First-principles data

InAlPSb [Pmm2] was studied in AM05 (remark: doubtful: it includes the strain energy of another functional's geometry), where its enthalpy of formation equals -0.2 eV atom⁻¹.
RbNb2O5 [Cmmm] (-1.5% biaxial strain in the (001) plane) was studied in r2SCAN, where its DOS within ~0.2 eV of E_F equals 0.196 states/eV per atom, its energy relative to the unstrained structure equals 8.742 meV atom⁻¹ and its average in-plane stress (σ_xx + σ_yy)/2 (tensile > 0) equals -7.297 GPa.
Within CHGNet 0.3.0 (machine-learned potential), ZrTaNbN3 [C2/c] (+0.5% uniaxial strain along [001]) is found to have a V/N of 11 Å³ per atom.
HgZn3Se2Te2 [Pmm2] (+0.5% biaxial strain in the (001) plane) was studied in Stillinger-Weber (force field), where its V/N equals 27 Å³ per atom.